Task: estimate the PBEsol result for Ca2Pd2Sn (Immm).
Answer: bulk modulus K 71 GPa

Task: estimate the PBEsol result for Hg2SSe (Pmn21).
Answer: mean atomic volume 27.0 Å3/atom

Task: estimate the MACE-MPA-0 (machine-learned potential) result for paramontroseite O2V (Pnma) (+2% (001) biaxial strain) (remark: doubtful: it relaxed to a cell whose proportions differ from the given one's by over 8%).
Answer: strain energy 8.165 meV per atom and average in-plane stress (tensile positive) 5.733 GPa

Q: What does PBEsol give for IrMgTlZr (F-43m)?
A: The harmonic mean of the directional hole effective masses is 0.492 mₑ, the arithmetic mean of the Voigt and Reuss shear moduli is 35.05 GPa, the VRH-averaged elastic modulus E is 96.96 GPa, the single-crystal elastic constant C11 is 150.1 GPa and the single-crystal elastic constant C12 is 132.5 GPa.

Task: estimate the LDA result for CuAl2-type CuIn2 (remark: doubtful: it includes the strain energy of another functional's geometry).
Answer: formation energy from the elements -0.02 eV atom⁻¹

Task: estimate the HSE06 result for BaSr2NiS3O (C2/c).
Answer: formation energy from the elements -1.81 eV atom⁻¹

Q: What does PBEsol give for NaH3N3C3O3Cl (R3m) (-0.75% biaxial strain in the (0001) plane)?
A: The lowest Γ-point phonon frequency excluding acoustic modes (imaginary reported as negative) is 48.91 cm⁻¹, the average electronic part of the relative permittivity is 2.351, the static refractive index n(0) averaged over directions is 1.533 and the signed birefringence (n_ε − n_ω) is -0.254.

Task: estimate the HSE06 result for HfZr3Cu2 (P4mm).
Answer: computed energy band gap 0.00 eV